Simulation summary

mBJ gives SrPb2Hf3O9 (Cmmm) a theoretical band gap of 4.30 eV.

hybrid DFT (HSE06) gives Au2CdSiSe4 (I-42m, No. 121) a theoretical band gap of 0.40 eV.

DFT (r2SCAN) gives Sc3SiS2 (Immm, No. 71) (+1% biaxial strain in the (001) plane) a theoretical band gap of 0.00 eV.

PBEsol+D3 gives Au2AlGaSe4 (I222, No. 23) (on the lattice of Au2AlGaS4) (remark: doubtful: it relaxed to a cell whose proportions differ from the given one's by over 8%) a theoretical band gap of 0.00 eV.

PBE0 predicts that CdMnSe2 (Cm, No. 8) (-1.6% biaxial strain in the (001) plane) has a theoretical band gap of 2.82 eV.

DFT (r2SCAN) predicts that sodium octafluorotantalate (C2/c, No. 15) has a theoretical band gap of 5.56 eV.

BEEF-vdW gives Hf4CuAu3Ge8 (I-42m, No. 121) a theoretical band gap of 0.00 eV.

EV93 gives Cs2Hg2Te3 (C2/m, No. 12) (+3% shear strain between [100] and [010]) a theoretical band gap of 0.44 eV.